Simulation summary

r2SCAN run on InGaZnO4 (amorphous, low density, 5.24 g/cm³), O vacancy holding one H (charge 0; as H on metal; the missing O was bonded to 1 In and 2 Zn; nearest metals Zn at 1.6 Å, Zn at 2.0 Å, In at 2.1 Å, Zn at 3.8 Å and In at 4.0 Å) (remark: not checked against measurements; a learned potential made the glass; it may ionize in a larger cell; this form is never the stable one in HSE06) finished: standard deviation σ of the entire In, Ga and H hyperfine pattern in ESR = 672.6 mT, root-mean-square width of the entire electron spin resonance spectrum arising from indium, gallium and hydrogen hyperfine interactions (neglecting the nucleus that broadens it most) = 36.3 mT, spin participation ratio (as a fraction of a cell of about 170 atoms) = 0.034